Calculated properties

[BLYP] Cu3Ti-type SnCu3, -2% uniaxial strain along [001]: density of states within about 0.2 eV of the Fermi level = 0.282 states/eV per atom, energy relative to the unstrained cell = 1.115 meV/atom, uniaxial stress, positive in tension = -1.125 GPa